Task: estimate the LDA result for a Nb dopant on a Ti site (NbTi) in orthorhombic PdTiSi (Pnma, no. 62) (1 out of 8) (remark: doubtful: it includes the strain energy of another functional's geometry).
Answer: ΔE_sub 0.47 eV

Q: What does PBEsol give for MgGa2GeN4 (Amm2)?
A: The median optical excitation energy is 6.733 eV.

Task: estimate the r2SCAN result for a Bi dopant on a S site (BiS) in tetragonal silver thioarsenate (Ag₃AsS₄) (I4̄2m, no. 121) (1 out of 32).
Answer: ΔE_sub 1.40 eV

Task: estimate the r2SCAN result for tetragonal VTa₃Ti₄N₄ (I4mm, no. 107).
Answer: mean atomic volume 12.4 Å³ per atom

Q: What does vdW-DF2 give for a (110) film of TiTe4 (about 14 Å thick, with S for the outermost Te) (remark: doubtful)?
A: The mean density of states in a window of roughly ±0.2 eV centred on E_F is 0.320 states/eV per atom.

Task: estimate the r²SCAN+SOC result for a neutral vacant C site (VC) (site 3 of 7) in monoclinic TiNb₃Hf₃C₇ (Cm, no. 8) (periodic cell with 42 atoms).
Answer: mean density of states in a window of roughly ±0.4 eV centred on E_F 0.209 states/eV per atom

Q: What does MS2 give for a Mo dopant on a Nb site (MoNb) (next to 2 Au and 12 Nb) in tetragonal Au₂Nb₃ (I4/mmm, no. 139) (1 out of 15) (remark: doubtful: it includes the strain energy of another functional's geometry)?
A: The ΔE_sub is 0.01 eV.

Task: estimate the r2SCAN result for neutral interstitial C (Cᵢ) in NbO-type molybdenum mononitride (periodic cell with 24 atoms).
Answer: greatest distance moved by any host atom 0.060 Å

Task: estimate the r²SCAN+rVV10 result for a Ga dopant on a Si site (GaSi) (9-fold site) in hexagonal Pd₆LaSi₄ (P6̄m2, no. 187) (1 out of 12).
Answer: ΔE_sub -0.07 eV

Task: estimate the r2SCAN result for trigonal In₃Pd₄Mg₂ (P3̄m1, no. 164).
Answer: mean atomic volume 17.5 Å³ per atom

Task: estimate the HSE06 result for monoclinic Ga₂Ni₄Y₂Sr (010) (C2/m, no. 12) (4.1 Å thick).
Answer: calculated E_g 0.00 eV

Q: What does PBEsol+U give for hexagonal MnLa₄OSe₆ (P6₃mc, no. 186)?
A: The maximum site-projected spin moment is 4.563 Bohr magnetons.